DFT results

| compound | space group | theory | result |
|---|---|---|---|
| CoRuSb$_{4}$ (cobalt ruthenium antimonide) | C2/m, #12 | DFT-r2SCAN | ratio of the DOS at E$_{F}$ to the average DOS on the emptier side 0.17; average electronic DOS on the emptier side of E$_{F}$ 0.40 per eV per atom |
| Tl7Ni2F11 | Cmmm | r2SCAN+U | net magnetic moment μ 0.00 μB per atom |
| FeNiSi (iron nickel silicide) | Pnma, #62 | DFT-PBE | lowest energy among non-FM spin configurations, referenced to FM 42 meV per magnetic atom |
| GeCl$_{4}$ | I$\bar{4}$3m, #217 | DFT-r2SCAN | calculated energy gap 4.81 eV |